Calculated properties

DFT-PBEsol gives CdMgTe2 in P3m1 (remark: doubtful) a mean electronic relative permittivity of 6.927.
Experimentally, CdS (P63mc) at ambient pressure has an electronic permittivity of 5.3, a refractive index of 2.44 and a size of the birefringence of 0.018 (single crystal, at 650 nm). DFT-PBE gives rock-salt CdS in Fm-3m (at 3 GPa) a mean electronic relative permittivity of 8.994, a long-wavelength refractive index (mean over directions) of 2.999 and a birefringence (extraordinary less ordinary index) of 0.000.